Simulation summary

Calculations on SrPd5Sn2 (Immm, no. 71) with DFT (r2SCAN) yield an avg. Bader vol. (Sr) of 19.0 Å³, an avg. Bader vol. (Pd) of 20.3 Å³ and an avg. Bader vol. (Sn) of 19.7 Å³.
Calculations on La2Cu7Al12 (P-3) with DFT (r2SCAN) yield an avg. Bader vol. (La) of 21.6 Å³, an avg. Bader vol. (Cu) of 24.7 Å³ and an avg. Bader vol. (Al) of 11.0 Å³.
Calculations on MgSO4 (magnesium sulphate) (Pmn21, no. 31) with DFT (r2SCAN) yield an avg. Bader vol. (Mg) of 5.0 Å³, an avg. Bader vol. (S) of 3.3 Å³ and an avg. Bader vol. (O) of 14.0 Å³.
With DFT (r2SCAN), we obtain for BaCu2Ga (R-3m, no. 166) an avg. Bader vol. (Ba) of 30.5 Å³, an avg. Bader vol. (Cu) of 18.5 Å³ and an avg. Bader vol. (Ga) of 22.3 Å³.
Calculations on C3H5ClN4O4 (P21/c, no. 14) with r2SCAN+rVV10 yield an avg. Bader vol. (C) of 6.7 Å³, an avg. Bader vol. (H) of 4.9 Å³, an avg. Bader vol. (O) of 15.7 Å³, an avg. Bader vol. (N) of 10.5 Å³ and an avg. Bader vol. (Cl) of 26.8 Å³.
Calculations on FePCl8 (Pbcm, no. 57) with r2SCAN+U+rVV10 yield an avg. Bader vol. (Fe) of 11.1 Å³, an avg. Bader vol. (P) of 5.8 Å³ and an avg. Bader vol. (Cl) of 31.9 Å³.
Calculations on AgTiS2 (R-3m) with DFT (r2SCAN) yield an avg. Bader vol. (Ag) of 23.3 Å³, an avg. Bader vol. (Ti) of 9.0 Å³ and an avg. Bader vol. (S) of 22.3 Å³.
With r2SCAN+rVV10, we obtain for MgSn2Bi (P21/m, no. 11) an avg. Bader vol. (Mg) of 8.5 Å³, an avg. Bader vol. (Sn) of 28.4 Å³ and an avg. Bader vol. (Bi) of 43.3 Å³.